Simulation summary

Within HSE06 on r²SCAN+rVV10 geometries, (Gd, Nb) co-doped monoclinic HfO2 (P21/c) with 3.12% Gd and 3.12% Nb on the cation sites (zero pressure, one Hf30GdNbO64 SQS) (remark: not checked against measurements; 4f levels left out) is found to have a highest filled level relative to the polar Pca21 phase's (aligned at the anions) of 0.02 eV and a lowest empty level relative to the polar Pca21 phase's (aligned at the anions) of -0.07 eV. monoclinic (P21/c) ZrO2 with La on 3.12% of the cation sites, Ga on 3.12% of the cation sites and compensating vacancies on 1.56% of the O sites (stress-free, one quasi-random Zr30LaGaO63 cell) was studied in HSE06 on r²SCAN+rVV10 geometries (remark: not checked against measurements), where its highest filled level relative to the polar Pca21 phase's (aligned at the anions) equals 0.04 eV and its lowest empty level relative to the polar Pca21 phase's (aligned at the anions) equals -0.10 eV. Sn:HfO2 in the antipolar Pbca phase, 6.25 cation% Sn (zero pressure, one Hf30Sn2O64 SQS) was studied in HSE06 on r²SCAN+rVV10 geometries (remark: not checked against measurements), where its highest filled level relative to the polar Pca21 phase's (aligned at the anions) equals -0.12 eV and its lowest empty level relative to the polar Pca21 phase's (aligned at the anions) equals -0.04 eV. monoclinic (P21/c) HfO2 with La on 3.12% and Sc on 3.12% of cation sites and compensating vacancies on 1.56% of O sites (zero pressure, one Hf30LaScO63 SQS) was studied in HSE06 on r²SCAN+rVV10 geometries (remark: not checked against measurements), where its highest filled level relative to the polar Pca21 phase's (aligned at the anions) equals 0.05 eV and its lowest empty level relative to the polar Pca21 phase's (aligned at the anions) equals 0.07 eV. monoclinic (P21/c) Hf0.5Zr0.5O2 with La on 6.25% and Ge on 3.12% of cation sites and compensating vacancies on 1.56% of O sites (zero pressure, one Zr15Hf14La2GeO63 SQS) was studied in HSE06 on r²SCAN+rVV10 geometries (remark: not checked against measurements), where its highest filled level relative to the polar Pca21 phase's (aligned at the anions) equals 0.01 eV and its lowest empty level relative to the polar Pca21 phase's (aligned at the anions) equals 0.07 eV. Al,Y-codoped t-Hf0.5Zr0.5O2 (P42/nmc) with 6.25% Al and 6.25% Y on the cation sublattice and 3.12% of O sites vacant for charge compensation (zero pressure, one Hf14Zr14Al2Y2O62 SQS) was studied in HSE06 on r²SCAN+rVV10 geometries (remark: not checked against measurements; the tetragonal cell is distorted, and is tetragonal only on average), where its highest filled level relative to the polar Pca21 phase's (aligned at the anions) equals 0.03 eV and its lowest empty level relative to the polar Pca21 phase's (aligned at the anions) equals 0.54 eV. Within HSE06 on r²SCAN+rVV10 geometries, non-polar orthorhombic (Pbcn) HfO2 with W on 6.25% of the cation sites and charge-compensating vacancies on 3.12% of the cation sites (zero pressure, one Hf29W2O64 SQS) (remark: not checked against measurements) is found to have a highest filled level relative to the polar Pca21 phase's (aligned at the anions) of -0.32 eV and a lowest empty level relative to the polar Pca21 phase's (aligned at the anions) of 0.26 eV. Within HSE06 on r²SCAN+rVV10 geometries, antipolar orthorhombic (Pbca) HfO2 with Zr on 75% of the cation sites, with the dopants filling adjacent cation planes in turn, normal to the polar phase's a axis (Zr24Hf8O64 periodic cell, no epitaxial constraint, relaxed lattice) (remark: not checked against measurements) is found to have a highest filled level relative to the polar Pca21 phase's (aligned at the anions) of -0.13 eV and a lowest empty level relative to the polar Pca21 phase's (aligned at the anions) of -0.18 eV. Within HSE06 on r²SCAN+rVV10 geometries, tetragonal (P42/nmc) HfO2 with Al on 12.5% of the cation sites and compensating vacancies on 3.12% of the O sites, with the dopants clustered on neighbouring sites (Hf28Al4O62 periodic cell, no epitaxial constraint, relaxed lattice) (remark: not checked against measurements; the tetragonal cell is distorted, and is tetragonal only on average) is found to have a highest filled level relative to the polar Pca21 phase's (aligned at the anions) of -0.07 eV and a lowest empty level relative to the polar Pca21 phase's (aligned at the anions) of 0.37 eV. Hf0.5Zr0.5O2 (Pbcn, SG 60) with titanium at 3.12% of cation sites (zero pressure, one Zr16Hf15TiO64 SQS) was studied in HSE06 on r²SCAN+rVV10 geometries (remark: not checked against measurements), where its highest filled level relative to the polar Pca21 phase's (aligned at the anions) equals -0.42 eV and its lowest empty level relative to the polar Pca21 phase's (aligned at the anions) equals 0.20 eV. Within HSE06 on r²SCAN+rVV10 geometries, La,Sc-codoped t-Hf0.5Zr0.5O2 (P42/nmc) with 6.25% La and 6.25% Sc on the cation sublattice and 3.12% of O sites vacant for charge compensation (zero pressure, one Hf14Zr14La2Sc2O62 SQS) (remark: not checked against measurements; the polar phase is strongly distorted) is found to have a highest filled level relative to the polar Pca21 phase's (aligned at the anions) of 0.13 eV and a lowest empty level relative to the polar Pca21 phase's (aligned at the anions) of 0.29 eV. Within HSE06 on r²SCAN+rVV10 geometries, t-phase ZrO2 (space group P42/nmc) with 12.5 cation% Y and 6.25 cation% Mo (zero pressure, one Zr26Y4Mo2O64 SQS) (remark: not checked against measurements) is found to have a highest filled level relative to the polar Pca21 phase's (aligned at the anions) of -0.13 eV and a lowest empty level relative to the polar Pca21 phase's (aligned at the anions) of 0.44 eV.